First-principles data

At the r2SCAN meta-GGA level, Hf₂Ru₃Ir₃ in No. 47 shows a formation energy from the elements of -0.54 eV per atom.

At the HSE06 hybrid DFT level, Nd2NiO4 in Cmce (remark: 4f levels left out) shows a calculated direct band gap of 4.30 eV.

According to r2SCAN meta-GGA, Ca₃Ge₅ in No. 189 has a mean Bader atomic volume of calcium of 14.7 Å³ and a mean Bader atomic volume of germanium of 28.8 Å³.

At the r2SCAN meta-GGA level, Y₃As₂S in No. 71 shows a distance between the nearest yttrium and arsenic atoms of 2.86 Å and a distance between the nearest yttrium and sulfur atoms of 2.86 Å.

At the r2SCAN+rVV10 shifted to the HSE06 gap level, Rb2SiTeSeS in C2/m shows a direct absorption edge (α = 1 μm⁻¹) of 3.43 eV, a calculated absorption edge offset above E_g of 0.42 eV, a direct absorption edge (α = 10 μm⁻¹) of 3.94 eV, a direct absorption coefficient at 589 nm of 0.00 per μm and an ideal solar conversion efficiency of a 0.5 micron thick PV cell without phonon-assisted absorption of 1.7 %.

At the r2SCAN meta-GGA level, PtBeSi in No. 62 shows a real part of the dielectric constant at a wavelength of 633 nm of 12 and an absorptive part ε_2 of the complex permittivity for 633 nm light of 16.

According to r2SCAN meta-GGA, CuMnS₂ in No. 8 has a Cu 3d projected DOS at the Fermi level (states/eV per Cu atom) of 0.31, a Mn 3d projected DOS at the Fermi level (states/eV per Mn atom) of 0.27 and a S 3p projected DOS at the Fermi level (states/eV per S atom) of 0.31.

According to r2SCAN meta-GGA, ZrGaSi in No. 63 has a formation energy from the elements of -0.62 eV per atom.

At the r2SCAN meta-GGA level, Li₂YZrF₈ in No. 82 shows an E_hull of 44 meV/atom, an atomisation energy per atom of 5.46 eV per atom and a D_calc of 4.13 g cm⁻³.

At the r2SCAN+rVV10 level, C₁₄H₂₈CoN₂O₁₆P₄ in No. 2 shows a Curie-Weiss temperature θ_CW of -0.23 K.

At the r2SCAN meta-GGA level, LaRh₃As in No. 107 shows a shear modulus G of 47.2 GPa, a tensile modulus of 128 GPa, a transverse contraction ratio of 0.36, a D_calc of 9.53 g cm⁻³, a modulus of hydrostatic compression of 154 GPa and an A^U of 0.14.

At the r2SCAN meta-GGA level, Mg₂Ni₃In in No. 194 shows a mean net atomic charge of Mg from Bader analysis of 1.57 e, a mean net atomic charge of Ni from Bader analysis of -0.94 e and a mean net atomic charge of In from Bader analysis of -0.31 e.

According to r2SCAN meta-GGA, SrIr₆SiAs₃ in No. 187 has a bulk modulus of 220 GPa.

According to r2SCAN+rVV10, C₁₄H₁₅NO₂S in No. 2 has a hole effective mass at 19° from the normal to the bc plane of 4.1 m0, a hole mass 15° off [11̄1] of 25 m0 and a hole effective mass at 11° from the c axis of 37 m0.

According to r2SCAN+rVV10 shifted to the HSE06 gap, AgAuGa₂Te₄ in No. 82 has a calculated absorption edge offset above E_g of 0.15 eV, a direct absorption edge (α = 10 μm⁻¹) of 1.89 eV, a direct absorption coefficient at 589 nm of 21 per μm and an ideal solar conversion efficiency of a 0.5 micron thick PV cell without phonon-assisted absorption of 22.5 %.

According to HSE06 hybrid DFT, CsRe₃O₆F₁₀ in No. 2 has a calculated VBM–CBM gap of 4.98 eV.

At the r2SCAN meta-GGA level, YRu₄P₂ in No. 136 shows a CIELAB lightness L* of 82, a CIELAB a* of -1, a CIE 1976 b* coordinate of 4 and a colour coordinate C* (CIELAB) of 4.

According to r2SCAN meta-GGA, Mg₂RhGe₂ in No. 12 has an average volume per atom of 17.8 A^3/atom.

According to r2SCAN meta-GGA, YCu₃Ga₂ in No. 194 has a mean net atomic charge of Y from Bader analysis of 1.70 e, a mean net atomic charge of Cu from Bader analysis of -0.34 e and a mean net atomic charge of Ga from Bader analysis of -0.34 e.

According to r2SCAN+rVV10, RbTlGeI4 in I4mm has a rubidium electric field gradient (V_zz) of -0.88 ×10²¹ V/m², an EFG asymmetry (Rb) of 0.00, a size of the Rb NMR quadrupolar coupling C_Q of 2.83 MHz, a highest pure quadrupole resonance frequency of rubidium of 1.42 MHz, a thallium electric field gradient (V_zz) of -14.5 ×10²¹ V/m² and an EFG asymmetry (Tl) of 0.00.

According to r2SCAN meta-GGA, Ca₃Ir₄Si₄ in No. 217 has a shear modulus G of 59.5 GPa, a tensile modulus of 157 GPa, a transverse contraction ratio of 0.32, a D_calc of 8.14 g cm⁻³, a modulus of hydrostatic compression of 145 GPa and an A^U of 0.03.

According to r2SCAN meta-GGA, 99Ru Mössbauer spectroscopy of RuCuGa₂ in No. 67 has a Ru Mössbauer shift δ (w.r.t. Ru metal) of -0.61 mm/s, a Mössbauer quadrupole coupling of ruthenium of -0.60 mm/s, a ruthenium electric field gradient (V_zz) of -7.70 ×10²¹ V/m² and an EFG asymmetry (Ru) of 0.18.

According to r2SCAN meta-GGA, Ni₄CuZn₅ in No. 123 has a copper electric field gradient (V_zz) of 1.57 ×10²¹ V/m², an EFG asymmetry (Cu) of 0.00, a size of the Cu NMR quadrupolar coupling C_Q of 8.36 MHz and a highest pure quadrupole resonance frequency of copper of 4.18 MHz.

According to r2SCAN meta-GGA, La₄Ga₂N in No. 139 has a real part of the dielectric constant at a wavelength of 633 nm of -0.41 and an absorptive part ε_2 of the complex permittivity for 633 nm light of 15.